- clean Au(111), ordered monolayer of the thiol C18H38S (R-SH → RS* + ½ H2, R = octadecyl), grafting density 5.49 molecules/nm², 2 per simulation cell: rev-vdW-DF2 (remark: this kind of calculation missed its lab check; without the metal adatoms that real thiolates bind; without the herringbone reconstruction) adlayer thickness from the outermost atom of the uncoated surface to that of the adsorbates, disregarding hydrogen 23.4 Å
- the gas-phase dissociation SiH2ClBr⁻ → SiH2Br⁻ + Cl: ωB97M-V//ωB97X-D3(BJ) (remark: not checked against measurements) fragmentation energy at 0 K 3.12 eV
- interstitial F at the (131) twin boundary in C54 TiSi2, one solute atom per 0.73 nm², with a the shortest axis and c the longest: RPBE (remark: not checked against measurements) segregation energy at the most stable site, relative to an interstitial site in bulk TiSi2 (negative = favourable) -0.98 eV
- an isolated pair of neutral Rh and In atoms, lowest electronic state found, relative to the separate atoms: scalar-relativistic CCSD(T) (remark: not checked against measurements) pair interaction energy at an interatomic distance of 1.5 Å 26.54 eV, pair interaction energy at an interatomic distance of 1.6 Å 15.95 eV, pair interaction energy at an interatomic distance of 1.8 Å 4.578 eV, pair interaction energy at an interatomic distance of 2 Å -0.058 eV, pair interaction energy at an interatomic distance of 2.2 Å -1.648 eV